Simulation summary

At the r2SCAN+rVV10 level, SrInBi (No. 156) shows a formation energy of -0.64 eV atom⁻¹.

At the r2SCAN level, ScPd9Sb2 (No. 123) shows a bare intraband plasma frequency ħω_p of 2.85 eV, a minimum unscreened plasma energy over polarizations of 2.01 eV, an opaque-surface solar absorptance α_sol of 39 %, a daylight transmission at 10 nm thickness of 16 %, a width of the hyperbolic region of 0.00 eV and a mean imaginary part of the interband dielectric function from 800 to 2500 nm of 43.